## silyl-transfer reaction CuI + SiHCl<sub>3</sub> → Cu(SiCl<sub>3</sub>) + HI in the gas phase
PW6B95-D3(BJ)//ωB97X-D3(BJ) results
remark: not checked against measurements; the saddle lies below the separated products
enthalpic barrier at 298 K from infinitely separated reactants along the singlet reaction path: 73.7 kJ mol⁻¹

## non-crystalline HfO<sub>2</sub> on top of a single WSe<sub>2</sub> monolayer, O vacancy with added H (charge +3; 0.9 Å into the amorphous HfO2 from the interface; nearest its centre are H at 0.0 Å, O at 1.0 Å and Se at 2.6 Å) in a stack
PBEsol on HSE06+D3(BJ) geometries results
remark: atoms' shifts narrowly missed their lab check; one small model of the interface; includes a wider rearrangement of the stack; an unsure alignment; atoms move off their sites; the passivant doesn't stay bonded at the defect
initial-state O 1s core-level shift (CLS) in binding energy due to the defect for a single atom at 3.5 Å from its centre (higher in value of 2 inequivalent sites there): 0.49 eV
O 1s ΔBE due to the defect (initial state, single atom, r = 3.6 Å from the defect centre): 0.59 eV
defect-induced Se 3d BE shift without final-state effects (mean of 2 atoms 3.7 Å from the defect center): 0.27 eV
defect-induced O 1s core-level binding energy shift (initial-state approximation, single atom at 3.7 Å from the defect centre, lower-valued of 2 groups there): 0.46 eV
initial-state O 1s core-level shift (CLS) in binding energy due to the defect for a single atom at 3.7 Å from its centre (higher in value of 2 inequivalent sites there): 0.54 eV
Hf 4f ΔBE due to the defect (initial state, single atom, r = 4.0 Å from the defect centre): 0.29 eV